- monoclinic AlAg2 [Cm, no. 8], neutral aluminum vacancy (VAl) (site 1 of 2), 36-atom cell, Al-rich: r2SCAN+SOC (remark: doubtful: it includes the strain energy of another functional's geometry) ΔEf 0.85 eV